Computed values

Calculations on Ir on Ga's site in wurtzite GaN (P63mc) with DD-RSH-CAM yield a free-to-bound emission linewidth at room temperature (electron capture in charge state +2) of 0.57 eV.
With rev-vdW-DF2 on r2SCAN+rVV10 geometries, we obtain for one Ta atom on free-standing monolayer 1H-MoTe2 with one Mo vacancy (remark: not checked against measurements; leaving the opening costs more) a trans-sheet penetration energy barrier measured from the deepest adsorption or binding site of 7.34 eV.